Ga2SeTe (Pnma), two-dimensional (2D) nanosheet, 2 layers
functional: r2SCAN+rVV10
remark: doubtful: the result may have an error that comes from the set-up or the analysis
average electron effective mass: 0.21 m_e

CoC4N2H4Cl2, neutral C-on-Cl antisite defect (C(Cl)) in a sheet, 26-atom cell
functional: r2SCAN+rVV10
remark: doubtful
electron affinity: 3.90 eV